Simulation summary

Hg3Zn2S5 (space group Imm2) / DFT (PBEsol) / volume per atom: 23 Å3/atom
TiMoSiGe₃ (space group C2, monoclinic) / PET-OMAD-S (machine-learned potential) / formation energy per atom: -0.4 eV per atom
WHf₃Se₅Te₃ (space group P3m1, trigonal) / HISS+SOC / calculated band gap: 0.0 eV
AuPd₃Ca₈ (space group P422, tetragonal) / MACE-MPA-0 (machine-learned potential) / incompressibility: 33 GPa
VGeBi (space group I4mm, tetragonal) / SCAN / electronic DOS in a window of about ±0.2 eV centered on the Fermi energy: 0.803 states/eV per atom / Fermi velocity averaged over the Fermi surface: 3.881 10⁵ m/s
BaAgO4 (space group P-1) / LC-ωPBE / volume per atom: 16 Å3/atom
In₃Ru₂Sc₃ (space group P6̄2m, hexagonal) / DFT (PBEsol) / lowest optical phonon frequency at Γ (imaginary shown as negative): 75.83 1/cm / basal-plane resistivity due to electron-phonon scattering at 300 K: 40.00 micro-ohm cm / c-axis electron-phonon resistivity at 300 K: 40.17 micro-ohm cm / electron-phonon coupling parameter: 0.682 / electronic mean free path ℓ at 300 K: 4.407 nm
B-type Sc2O3 (space group C2/m), +0.75% uniaxial strain along [001] / DFT (PBEsol) / calculated band gap: 3.5 eV [experiment: unstrained Sc2O3 (Ia-3): band gap = 5.7 eV]
BSi2As (space group I-42d), +0.75% biaxial strain in the (001) plane / B3PW91 / calculated direct gap Eg,dir: 1.088 eV / total energy per atom referenced to zero strain: 1.270 meV per atom / mean in-plane stress (negative in compression): 1.735 GPa
W₂SrBaO₈ (space group I4̄, tetragonal) / DFT (PBEsol) / static dielectric constant κ: 10
platinum disulfide (space group P6₃mc, hexagonal) / rev-vdW-DF2 / formation energy per atom: -0.5 eV per atom [experiment: PtS2 (P-3m1): formation enthalpy = -110.5 kJ/mol, or -0.3818 eV/atom (298 K)]
Zn₂Pt₂LaBa (space group P3̄m1, trigonal) / DFT (PBEsol) (remark: without LO-TO splitting) / top zone-centre optical mode: 185 1/cm